crystal  space group  functional  result
Y2MgPt2  Immm  DFT-r2SCAN  formation energy -1.1 eV/atom
Ba3CaCuSi6O17  Ama2  r2SCAN+U  net magnetic moment μ 0.0 μB/atom
YInSe3  P3m1  r2SCAN+rVV10  theoretical VBM–CBM gap 1.0 eV
K3In3RhO8  R-3m  DFT-r2SCAN  Curie–Weiss temperature 2.4 K
Y3ScC2  C2/m  r2SCAN+rVV10  ⟨q_Bader⟩(Y) 1.22 e; ⟨q_Bader⟩(Sc) 1.24 e; ⟨q_Bader⟩(C) -2.41 e
ordered Ba0.5Sr0.5AgP  P-3m1  r2SCAN+rVV10  electron band mass 0.83 m0
NaSrVO4  P21/c  DFT-r2SCAN  ⟨q_Bader⟩(Na) 0.89 e; ⟨q_Bader⟩(Sr) 1.65 e; ⟨q_Bader⟩(V) 2.21 e; ⟨q_Bader⟩(O) -1.19 e
IrAsS  Pmn21  DFT-r2SCAN  energy separation between the two highest valence bands 0.32 eV